tetragonal V2O2Se (I41md), under 4.5 GPa by DFT-r2SCAN -> lattice constant a 5.625 Å, cell parameter along the c axis 9.120 Å, density 4.899 g/cm³, mean nearest-neighbor separation 1.969 Å
TiTaGe2Si2 (F222), -0.75% uniaxial strain along [100] by DFT-r2SCAN -> lattice constant a 4.869 Å, b-axis length 8.518 Å, cell parameter along the c axis 8.683 Å, density 7.936 g/cm³, mean nearest-neighbor separation 2.570 Å, shortest bond length from Si to its first coordination sphere 2.549 Å
orthorhombic NbZr2O6 (Immm), under 4 GPa by DFT-PBEsol -> lattice constant a 3.545 Å, b-axis length 4.982 Å, cell parameter along the c axis 10.63 Å, density 6.567 g/cm³, mean nearest-neighbor separation 2.151 Å
orthorhombic W2MoO9 (Cmmm), (001) biaxial strain, ε = +1.6% by DFT-PBEsol -> lattice constant a 7.526 Å, b-axis length 13.00 Å, cell parameter along the c axis 3.796 Å, density 5.433 g/cm³, mean nearest-neighbor separation 1.911 Å, shortest bond length from Mo to its first coordination sphere 1.898 Å